Ru(CO)3 adsorbed on Ru(0001) precovered with 7.9 O per nm² (1.02 nm² cell) was studied in rev-vdW-DF2 (remark: this method missed its lab check on clean surfaces; a ligand is bound by another atom than usual), where its ΔE_ads relative to the clean surface (positive = weaker adsorption) equals 1.48 eV.
Within r2SCAN+rVV10//rev-vdW-DF2, HCOOH adsorbed on Rh(211) precovered with 1.7 (EtCp) per nm² (1.78 nm² cell) (remark: the same calculation in rev-vdW-DF2 missed its lab check on clean surfaces; the slab's lower magnetic state isn't used; the clean surface's cell may differ in width) is found to have a ΔE_ads relative to the clean surface (positive = weaker adsorption) of 0.00 eV.
SiH2I adsorbed on Ni/Si-terminated NiSi(111) precovered with 1.9 acac per nm² (1.54 nm² cell, acac: acetylacetonate) was studied in r2SCAN+rVV10//rev-vdW-DF2 (remark: the same calculation in rev-vdW-DF2 missed its lab check on clean surfaces; the clean surface's cell may differ in width), where its ΔE_ads relative to the clean surface (positive = weaker adsorption) equals 0.14 eV.
atomic H adsorbed on Co/Si-terminated CoSi(100) precovered with 1.9 (EtCp) per nm² (in-plane cell area 1.56 nm²) was studied in r2SCAN+rVV10//rev-vdW-DF2 (remark: the same calculation in rev-vdW-DF2 missed its lab check on clean surfaces; the slab's lower magnetic state isn't used; the clean surface's cell may differ in width), where its ΔE_ads relative to the clean surface (positive = weaker adsorption) equals -0.03 eV.
Within RPBE//rev-vdW-DF2, SiH3N(CH3)2 adsorbed on Si-terminated IrSi(011) (axes b < a < c) precovered with 5.1 F per nm² (1.57 nm² cell) (remark: the same calculation in rev-vdW-DF2 missed its lab check on clean surfaces; it may split as it lands; a pose with a barely broken bond is lower; an adsorbed state may be short-lived) is found to have a ΔE_ads relative to the clean surface (positive = weaker adsorption) of 0.14 eV.
SiH₃N(CH₃)₂ adsorbed on Si-terminated MnP-structured RhSi(011) (b < a < c) precovered with 12.6 Si nm⁻² (in-plane cell area 1.58 nm²) was studied in optB88-vdW//rev-vdW-DF2 (remark: the same calculation in rev-vdW-DF2 missed its lab check on clean surfaces; an adsorbed state may be short-lived; it may split as it lands; the search may have missed a lower arrangement of the layer; it binds differently on the clean surface), where its ΔE_ads relative to the clean surface (positive = weaker adsorption) equals 0.83 eV.
SiHCl₂* on Si-terminated TaSi₂(10-12) precovered by N(CH₃)₂* at 3.9 nm⁻² (in-plane cell area 1.53 nm²) was studied in RPBE//rev-vdW-DF2 (remark: the same calculation in rev-vdW-DF2 missed its lab check on clean surfaces; the layer rearranges into a higher form than its reference, and a lower one may exist; an adsorbed state may be short-lived), where its ΔE_ads relative to the clean surface (positive = weaker adsorption) equals 1.49 eV.
SiH2Cl2 adsorbed on Si-terminated Mo3Si(110) precovered with 8.9 Cl per nm² (1.35 nm² cell) was studied in RPBE//rev-vdW-DF2 (remark: the same calculation in rev-vdW-DF2 missed its lab check on clean surfaces; it may split as it lands; an adsorbed state may be short-lived; it binds differently on the clean surface), where its ΔE_ads relative to the clean surface (positive = weaker adsorption) equals 0.88 eV.
Within rev-vdW-DF2, SiH2I2 adsorbed on Si-terminated C54-TiSi2(111) precovered with 8.8 Br per nm² (1.36 nm² cell) (remark: this method missed its lab check on clean surfaces; the surface itself rearranges; the layer rearranges into a lower form than its reference; a pose with a barely broken bond is lower; an adsorbed state may be short-lived; it may split as it lands; the layer has a lower arrangement that the search missed; the search may have missed a lower arrangement of the layer; may include a further rebuilding of the surface; the layer is metastable; it binds differently on the clean surface) is found to have a ΔE_ads relative to the clean surface (positive = weaker adsorption) of 0.10 eV.
Within rev-vdW-DF2, NH₂ on acac-precovered Mo(321) (1.8 acac/nm²) (1.67 nm² cell, acac: acetylacetonate) (remark: this method missed its lab check on clean surfaces; the layer has a lower arrangement that the search missed; the clean surface's cell may differ in width) is found to have a ΔE_ads relative to the clean surface (positive = weaker adsorption) of 0.06 eV.
Within r2SCAN+rVV10//rev-vdW-DF2, Cu(dmap)2 adsorbed on Al-terminated θ-CuAl2(001) precovered with 15.9 Al per nm² (1.83 nm² cell, dmap: 1-dimethylamino-2-propoxide) (remark: the same calculation in rev-vdW-DF2 missed its lab check on clean surfaces; an adsorbed state may be short-lived; a bond is so stretched that an adsorbate may be little more than its pieces; the clean surface was searched harder than the layer; it binds differently on the clean surface) is found to have a ΔE_ads relative to the clean surface (positive = weaker adsorption) of 0.62 eV.
SiH₃SiHSiH₃ adsorbate on CoSi₂(111) (Si termination) precovered with diisopropyl-diazabutadiene at 0.7 nm⁻² (1.49 nm² cell, iPr-dad: 1,4-diisopropyl-1,4-diazabutadiene) was studied in r2SCAN+rVV10//rev-vdW-DF2 (remark: the same calculation in rev-vdW-DF2 missed its lab check on clean surfaces; a pose with a barely broken bond is lower; an adsorbed state may be short-lived; a bond is so stretched that an adsorbate may be little more than its pieces; the clean surface was searched harder than the layer; the clean surface's cell may differ in width), where its ΔE_ads relative to the clean surface (positive = weaker adsorption) equals 0.55 eV.
Al(CH₃)₂Cl on NiAl(110) (Al/Ni termination) precovered by N,N′-diisopropylacetamidinate at 1.2 per nm² (1.64 nm² cell, iPr-amd: N,N'-diisopropylacetamidinate) was studied in RPBE//rev-vdW-DF2 (remark: the same calculation in rev-vdW-DF2 missed its lab check on clean surfaces; the clean surface's cell may differ in width), where its ΔE_ads relative to the clean surface (positive = weaker adsorption) equals 1.23 eV.
AlI₃* on Al/Sc-terminated Al₃Sc(111) precovered with 8.6 Cl*/nm² (in-plane cell area 1.16 nm²) was studied in optB88-vdW//rev-vdW-DF2 (remark: the same calculation in rev-vdW-DF2 missed its lab check on clean surfaces; it binds differently on the clean surface), where its ΔE_ads relative to the clean surface (positive = weaker adsorption) equals 1.67 eV.
Within RPBE//rev-vdW-DF2, TiCpCl3 adsorbed on Al-terminated Al3Ti(110) precovered with 5.0 C2H5 per nm² (1.4 nm² cell) (remark: the same calculation in rev-vdW-DF2 missed its lab check on clean surfaces; it binds differently on the clean surface) is found to have a ΔE_ads relative to the clean surface (positive = weaker adsorption) of 0.37 eV.
Within r2SCAN+rVV10//rev-vdW-DF2, Al(CH3CH(CH2)CH3)3 adsorbed on Al-terminated RuAl(100) precovered with 13.6 O per nm² (1.61 nm² cell) (remark: the same calculation in rev-vdW-DF2 missed its lab check on clean surfaces; the surface itself rearranges; the layer rearranges into a lower form than its reference; an adsorbed state may be short-lived; the search may have missed a lower arrangement of the layer; may include a further rebuilding of the surface; the clean surface was searched harder than the layer; it binds differently on the clean surface) is found to have a ΔE_ads relative to the clean surface (positive = weaker adsorption) of 0.06 eV.
Within RPBE//rev-vdW-DF2, TaCl₅* on Al-terminated Al₃Ta(110) precovered by C₂H₅* at 5.0 nm⁻² (in-plane cell area 1.4 nm²) (remark: the same calculation in rev-vdW-DF2 missed its lab check on clean surfaces; it binds differently on the clean surface) is found to have a ΔE_ads relative to the clean surface (positive = weaker adsorption) of 1.23 eV.
CH3O adsorbed on Ir(211) precovered with 1.6 (Cp) per nm² (1.82 nm² cell) was studied in RPBE//rev-vdW-DF2 (remark: the same calculation in rev-vdW-DF2 missed its lab check on clean surfaces; the clean surface's cell may differ in width), where its ΔE_ads relative to the clean surface (positive = weaker adsorption) equals 0.17 eV.
Within RPBE//rev-vdW-DF2, SiH2I2 adsorbed on Si-terminated NbSi2(10-12) precovered with 9.1 Cl per nm² (1.53 nm² cell) (remark: the same calculation in rev-vdW-DF2 missed its lab check on clean surfaces; the surface itself rearranges; the layer rearranges into a lower form than its reference; it may split as it lands; an adsorbate has partly split; an adsorbed state may be short-lived; the layer has a lower arrangement that the search missed; the search may have missed a lower arrangement of the layer; may include a further rebuilding of the surface; it binds differently on the clean surface) is found to have a ΔE_ads relative to the clean surface (positive = weaker adsorption) of 0.63 eV.
H₂ adsorbed on a PtSi(011) slab (axes b < a < c), Si-terminated and precovered with 12.7 Pt per nm² (in-plane cell area 1.58 nm²) was studied in r2SCAN+rVV10//rev-vdW-DF2 (remark: the same calculation in rev-vdW-DF2 missed its lab check on clean surfaces; the surface itself rearranges; the layer rearranges into a lower form than its reference; it may split as it lands; an adsorbed state may be short-lived; the layer is metastable; it binds differently on the clean surface), where its ΔE_ads relative to the clean surface (positive = weaker adsorption) equals -0.27 eV.
HCl adsorbed on Ru/Si-terminated CsCl-type RuSi(110) precovered with 7.2 Cl per nm² (0.97 nm² cell) was studied in RPBE//rev-vdW-DF2 (remark: the same calculation in rev-vdW-DF2 missed its lab check on clean surfaces; an adsorbed state may be short-lived; it binds differently on the clean surface), where its ΔE_ads relative to the clean surface (positive = weaker adsorption) equals -0.03 eV.